First-principles data

Compound & Space group & System & Functional & Result & experiment \\
\hline
O$_6$Sb$_2$Se & Ccce & - & MACE-MPA-0 (machine-learned potential) & lowest Γ-point phonon frequency excluding acoustic modes (imaginary reported as negative) -137.9 1/cm & - \\
KLuFeCl6 & P312 & - & SevenNet-l3i5 (machine-learned potential) & formation energy -1.74 eV/atom & - \\
TaCoSi & F-43m & - & LDA (VWN) & m$_e$* 1.47 m0 & - \\
O$_8$Sr$_3$V$_2$ & C2 & +1.6% isotropic strain within the (001) plane & DD-r²SCANH & theoretical electronic band gap 6.35 eV & unstrained O8Sr3V2 (rhombohedral, R-3m): optical gap 3.85 eV (fundamental absorption boundary, optical absorption) \\